Computed values

At the r2SCAN level, Mg on Hf's site next to a vacancy of O in monoclinic HfO2 (P21/c) (charge -2, on the O site with 4 Hf at 2.14 to 2.25 Å) (remark: such values missed their lab check) shows an initial-state O 1s core-level binding energy shift relative to the pristine crystal for an atom 2.1 Å from the defect center of -0.79 eV, an initial-state O 1s core-level binding energy shift relative to the pristine crystal for an atom 2.2 Å from the defect center of -0.85 eV, an initial-state ΔE_B(O 1s), defective minus perfect crystal, for a single atom 2.3 Å from the defect centre (lower signed value of 2 site types there) of -0.95 eV, an initial-state O 1s core-level binding energy shift relative to the pristine crystal for an atom 2.3 Å from the defect center (higher value of 2 inequivalent site types at that distance) of -0.88 eV, an initial-state O 1s core-level binding energy shift relative to the pristine crystal for an atom 2.9 Å from the defect center of -0.33 eV and an initial-state O 1s core-level binding energy shift relative to pristine bulk for an atom 3.1 Å from the defect center (3rd highest value among 3 inequivalent site types at that distance) of -0.99 eV.

At the r2SCAN level, Al at the Sn position adjacent to F at the O position in rutile SnO₂ (charge 0) (remark: such values missed their lab check) shows an initial-state O 1s core-level binding-energy shift relative to the perfect crystal, averaged over 4 atoms 2.1 Å from the defect center of -0.44 eV, an initial-state O 1s core-level binding energy shift relative to the pristine crystal for an atom 3.0 Å from the defect center of -0.41 eV, an initial-state O 1s core-level binding-energy shift relative to the perfect crystal, averaged over 4 atoms 3.6 Å from the defect center of 0.15 eV and an initial-state O 1s core-level binding energy shift relative to the pristine crystal for an atom 3.7 Å from the defect center of 0.40 eV.

According to r2SCAN, Si at the Ga position adjacent to an interstitial H atom in monoclinic Ga₂O₃ (charge 0, on the Ga site with 4 O at 1.84 to 1.87 Å) (remark: such values missed their lab check) has an initial-state O 1s core-level binding energy shift relative to the pristine crystal for an atom 3.6 Å from the defect center of 0.12 eV.

According to r2SCAN, Mg at the Zn position adjacent to an interstitial H atom in ZnO (charge +1) (remark: such values missed their lab check) has an initial-state O 1s core-level binding energy shift relative to the pristine crystal for an atom 0.9 Å from the defect center of 1.56 eV, an initial-state O 1s core-level binding-energy shift relative to the perfect crystal, averaged over 2 atoms 2.5 Å from the defect center of 0.11 eV, an initial-state ΔE_B(O 1s), defective minus perfect crystal, for a single atom 2.8 Å from the defect centre (lower signed value of 2 site types there) of 0.09 eV, an initial-state O 1s core-level binding energy shift relative to the pristine crystal for an atom 2.8 Å from the defect center (higher value of 2 inequivalent site types at that distance) of 0.55 eV, an initial-state O 1s core-level binding-energy shift relative to the perfect crystal, averaged over 2 atoms 3.5 Å from the defect center of 0.58 eV and an initial-state O 1s core-level binding-energy shift relative to the perfect crystal, averaged over 2 atoms 4.0 Å from the defect center of 0.40 eV.

At the r2SCAN level, B at the Si position adjacent to C at the O position in α-quartz SiO₂ (charge +1) (remark: such values missed their lab check) shows an initial-state O 1s core-level binding energy shift relative to the pristine crystal for an atom 3.2 Å from the defect center of 1.16 eV, an initial-state Si 2p core-level binding energy shift relative to the pristine crystal for an atom 3.2 Å from the defect center of 0.98 eV, an initial-state Si 2p core-level binding energy shift relative to the pristine crystal for an atom 3.4 Å from the defect center of 1.81 eV, an initial-state ΔE_B(O 1s), defective minus perfect crystal, for a single atom 3.5 Å from the defect centre (lower signed value of 2 site types there) of 0.72 eV, an initial-state O 1s core-level binding energy shift relative to the pristine crystal for an atom 3.5 Å from the defect center (higher value of 2 inequivalent site types at that distance) of 0.79 eV and an initial-state Si 2p core-level binding energy shift relative to the pristine crystal for an atom 3.7 Å from the defect center of 0.82 eV.

At the r2SCAN level, Al at the Zr position in monoclinic ZrO₂ (charge -1) (remark: such values missed their lab check) shows an initial-state O 1s core-level binding energy shift relative to the pristine crystal for an atom 3.7 Å from the defect center of -0.12 eV.

At the r2SCAN level, Ge at the Al position in rhombohedral perovskite AlLaO₃ (charge +1) (remark: such values missed their lab check) shows an initial-state O 1s core-level binding-energy shift relative to the perfect crystal, averaged over 6 atoms 1.9 Å from the defect center of 0.64 eV.

According to r2SCAN, F at the O position adjacent to an O-site vacancy in α-Al₂O₃ (charge +1) (remark: such values missed their lab check) has an initial-state ΔE_B(O 1s), defective minus perfect crystal, for a single atom 2.3 Å from the defect centre (lower signed value of 2 site types there) of 0.60 eV, an initial-state O 1s core-level binding energy shift relative to the pristine crystal for an atom 2.3 Å from the defect center (higher value of 2 inequivalent site types at that distance) of 0.67 eV, an initial-state O 1s core-level binding energy shift relative to the pristine crystal for an atom 2.9 Å from the defect center of 0.57 eV, an O 1s BE(defective) − BE(pristine), initial state only, 2-atom mean for the lower-valued of 2 kinds of site at 3.5 Å from the defect centre of 0.47 eV, an initial-state O 1s core-level binding energy shift relative to the pristine crystal for an atom 3.5 Å from the defect center (higher value of 2 inequivalent site types at that distance) of 0.61 eV and an initial-state O 1s core-level binding energy shift relative to the pristine crystal for an atom 3.6 Å from the defect center of 0.56 eV.

According to r2SCAN, W at the In position in ZnGaInO₄ (P2/m, #10) (Ga and Zn ordered in rows, charge +3, on the In site with 6 O at 2.15 to 2.21 Å) (remark: such values missed their lab check) has an initial-state O 1s core-level binding energy shift relative to pristine bulk for an atom 1.9 Å from the defect center (3rd highest value among 3 inequivalent site types at that distance) of 1.56 eV, an initial-state O 1s core-level binding energy shift relative to the pristine crystal for an atom 1.9 Å from the defect center (2nd highest value among 3 inequivalent site types at that distance) of 1.73 eV, an initial-state O 1s core-level binding-energy shift relative to the perfect crystal (single atom 1.9 Å from the defect center, highest value among 3 inequivalent sites at that distance) of 1.82 eV, an initial-state O 1s core-level binding energy shift relative to pristine bulk for an atom 2.0 Å from the defect center (3rd highest value among 3 inequivalent site types at that distance) of 1.25 eV, an initial-state O 1s core-level binding energy shift relative to the pristine crystal for an atom 2.0 Å from the defect center (2nd highest value among 3 inequivalent site types at that distance) of 1.41 eV and an initial-state O 1s core-level binding-energy shift relative to the perfect crystal (single atom 2.0 Å from the defect center, highest value among 3 inequivalent sites at that distance) of 1.47 eV.

According to r2SCAN, F on O's site next to interstitial H in HfZrO4 (Pc) (polar orthorhombic phase, Hf and Zr in alternate (001) planes, charge 0, on the O site with 2 Zr at 2.04 to 2.16 Å and 1 Hf at 2.13 Å) (remark: such values missed their lab check) has an initial-state O 1s core-level binding energy shift relative to the pristine crystal for an atom 3.3 Å from the defect center of -0.06 eV, an initial-state O 1s core-level binding energy shift relative to the pristine crystal for an atom 3.4 Å from the defect center of -0.03 eV, an initial-state O 1s core-level binding energy shift relative to the pristine crystal for an atom 4.2 Å from the defect center of 0.22 eV and an initial-state O 1s core-level binding energy shift relative to the pristine crystal for an atom 4.4 Å from the defect center of 0.16 eV.

According to r2SCAN, F at the O position adjacent to an interstitial F atom in bixbyite In₂O₃ (charge 0) (remark: such values missed their lab check) has an initial-state ΔE_B(O 1s), defective minus perfect crystal, for a single atom 2.6 Å from the defect centre (lower signed value of 2 site types there) of -0.07 eV, an initial-state O 1s core-level binding energy shift relative to the pristine crystal for an atom 2.6 Å from the defect center (higher value of 2 inequivalent site types at that distance) of 0.17 eV, an initial-state O 1s core-level binding energy shift relative to the pristine crystal for an atom 2.8 Å from the defect center of 0.26 eV, an initial-state O 1s core-level binding energy shift relative to pristine bulk for an atom 3.1 Å from the defect center (3rd highest value among 3 inequivalent site types at that distance) of -0.37 eV, an initial-state O 1s core-level binding energy shift relative to the pristine crystal for an atom 3.1 Å from the defect center (2nd highest value among 3 inequivalent site types at that distance) of 0.00 eV and an initial-state O 1s core-level binding-energy shift relative to the perfect crystal (single atom 3.1 Å from the defect center, highest value among 3 inequivalent sites at that distance) of 0.32 eV.

According to r2SCAN, Ti on La's site in hexagonal La2O3 (P-3m1) (charge +1) (remark: such values missed their lab check) has an O 1s BE(defective) − BE(pristine), initial state only, 3-atom mean for the lower-valued of 2 kinds of site at 1.8 Å from the defect centre of 0.89 eV, an initial-state O 1s core-level binding energy shift relative to the pristine crystal for an atom 1.8 Å from the defect center (higher value of 2 inequivalent site types at that distance) of 1.23 eV and an initial-state O 1s core-level binding-energy shift relative to the perfect crystal, averaged over 3 atoms 3.5 Å from the defect center of -0.20 eV.

According to r2SCAN, a Zr-site vacancy in zircon (ZrSiO₄) (charge -2) (remark: such values missed their lab check) has an initial-state O 1s core-level binding energy shift relative to the pristine crystal for an atom 2.6 Å from the defect center of -1.42 eV, an initial-state ΔE_B(Si 2p), defective minus perfect crystal, for a single atom 3.0 Å from the defect centre (lower signed value of 2 site types there) of -0.99 eV, an initial-state Si 2p core-level binding energy shift relative to the pristine crystal for an atom 3.0 Å from the defect center (higher value of 2 inequivalent site types at that distance) of -0.35 eV, an initial-state Si 2p core-level binding energy shift relative to the pristine crystal for an atom 3.5 Å from the defect center of -0.20 eV and an initial-state Si 2p core-level binding energy shift relative to the pristine crystal for an atom 3.6 Å from the defect center of -0.82 eV.

At the r2SCAN level, N at the O position in C-type Sc₂O₃ (charge -1) (remark: such values missed their lab check) shows an initial-state O 1s core-level binding-energy shift relative to the perfect crystal, averaged over 4 atoms 2.8 Å from the defect center of -0.32 eV, an initial-state O 1s core-level binding energy shift relative to the pristine crystal for an atom 2.9 Å from the defect center of -0.32 eV, an initial-state O 1s core-level binding-energy shift relative to the perfect crystal, averaged over 2 atoms 3.2 Å from the defect center of -0.27 eV, an initial-state O 1s core-level binding-energy shift relative to the perfect crystal, averaged over 2 atoms 3.3 Å from the defect center of -0.28 eV, an initial-state O 1s core-level binding-energy shift relative to the perfect crystal, averaged over 2 atoms 3.4 Å from the defect center of -0.26 eV and an initial-state O 1s core-level binding energy shift relative to the pristine crystal for an atom 4.3 Å from the defect center of -0.32 eV.

At the r2SCAN level, N on O's site next to a vacancy of O in MgO (Fm-3m) (charge -1) (remark: such values missed their lab check) shows an initial-state O 1s core-level binding-energy shift relative to the perfect crystal, averaged over 2 atoms 2.6 Å from the defect center of -0.49 eV, an initial-state O 1s core-level binding-energy shift relative to the perfect crystal, averaged over 2 atoms 3.3 Å from the defect center of -0.34 eV, an initial-state O 1s core-level binding-energy shift relative to the perfect crystal, averaged over 2 atoms 3.9 Å from the defect center of -0.30 eV and an initial-state O 1s core-level binding energy shift relative to the pristine crystal for an atom 4.5 Å from the defect center of -0.29 eV.